DFT results

At the rVV10 level, C$_{12}$H$_{12}$N$_{2}$Te$_{2}$ (No. 2) ([001] axis strained uniaxially by +1.2%) shows a harmonic average of the effective mass of holes over crystal directions of 1.107 m0, an energy difference ΔE with respect to the unstrained lattice of 0.040 meV/atom and a uniaxial stress (+ tensile, − compressive) of 0.103 GPa.
At the PET-OMat-S (machine-learned potential) level, MnZn$_{12}$ (No. 204) shows a bulk modulus of 72 GPa.
At the PET-OMat-S (machine-learned potential) level, Co$_{4}$Pd (No. 139) (+1.5% biaxial (100) strain at constant perpendicular cell length) shows an energy difference ΔE with respect to the unstrained lattice of 6.528 meV/atom and a half-trace of the in-plane stress tensor (compression negative) of 5.764 GPa.
According to PBEsol, La2BiTe (Cmme) has a heat of formation of -1.35 eV atom⁻¹.
According to SevenNet-0 (machine-learned potential), ScTiTaO$_{6}$ (No. 163) has an elastic tensor component C$_{44}$ of 75.78 GPa, an isotropic Poisson ratio (VRH) of 0.301, an isotropic aggregate V$_{P}$ of 6.673 km s⁻¹, a polycrystalline transverse sound velocity of 3.558 km s⁻¹ and a θ$_{D}$ from elastic constants of 522.0 K.
According to r2SCAN, ScAgV$_{2}$O$_{7}$ (No. 5) has a calculated energy band gap of 2.03 eV.
At the r2SCAN level, Zr$_{3}$MoC$_{4}$ (No. 139) shows an atomic volume of 12.3 Å3/atom.
At the PET-OMAD-S (machine-learned potential) level, Ga5Al2P4Sb3 (R3m) (-2.4% biaxial strain in the (10-10) plane) shows an energy difference ΔE with respect to the unstrained lattice of 10.51 meV/atom and a half-trace of the in-plane stress tensor (compression negative) of -2.992 GPa.